First-principles data

| compound | symmetry | system | method | remark | formation energy [eV] |
|---|---|---|---|---|---|
| Cr4SbSe8 | R-3m | neutral Se vacancy (3-fold site), 26-atom cell, from the pure elements | r²SCAN | - | 1.03 |
| tetragonal Y₂AgGa₉ | No. 123 | neutral yttrium vacancy defect, 24-atom host supercell, chemical potentials taken from the elemental phases | PET-OMat-S (machine-learned potential) | - | 2.52 |
| hexagonal TiIrGe | No. 190 | neutral iridium vacancy defect (10-fold site), 36-atom host supercell, chemical potentials taken from the elemental phases | r²SCAN | - | 2.68 |
| trigonal ordered CdSe₀.₅Te₀.₅ | No. 156 | neutral interstitial hydrogen, 36-atom host supercell, chemical potentials taken from the elemental phases | HSE | doubtful: it includes the strain energy of another functional's geometry | 1.97 |